DFT results

Within PET-OMAD-S (machine-learned potential), A15 V3Ge in Pm-3n (-1.5% uniaxial strain along [001]) is found to have a strain energy per atom of 1.955 meV/atom and a uniaxial stress σ (positive in tension) of -3.288 GPa.
ZrNi₂Si₂ in I4/mmm (biaxial ε_∥ = -1.2%, (001) plane) was studied in r2SCAN+SOC, where its near-Fermi-level density of states (DOS, window half-width ≈ 0.2 eV) equals 0.591 states/eV per atom, its strain energy per atom equals 3.090 meV/atom and its mean in-plane stress σ_∥ (positive = tensile) equals -3.159 GPa.
Within vdW-DF2, MnRuRhGe in F4̄3m is found to have a near-Fermi-level density of states (DOS, window half-width ≈ 0.2 eV) of 0.681 states/eV per atom, a mean carrier speed at the Fermi energy of 2.085 10⁵ m/s, a spin polarisation of the electronic states near the Fermi level of 92.12 % and a maximum local spin moment of 3.376 μ_B.
Within DFT (r2SCAN), SnMn₂S₆ in P3̄m1 (at the lattice parameters of TiMn₂S₆) is found to have a theoretical E_g of 0.3 eV.